With HISS, we obtain for F_i near the a-HfO2/a-InGaZn4O7 interface (0.4 Å into the amorphous InGaZn4O7 from interface 2, bonded to 2 Hf at charge +1, bonded to 1 Hf at charge -1) (remark: one site in one model; includes a wider rearrangement of the stack; involves a charge at which the stack's own anions bond to each other; the defect moves or rebonds away from this site; its depth differs with its charge; the same calculation in HSE06 missed its lab check) a defect level (+1/-1) above EV of a-InGaZn4O7 of 2.14 eV.